DFT results

Task: estimate the HSE06 result for Co4PdPt2Mn2 (C2/m) (remark: doubtful: it includes the strain energy of another functional's geometry).
Answer: Co4Pd3Mn2–Co4Pt3Mn2 mixing energy (C2/m endmembers as reference) -7.164 meV/atom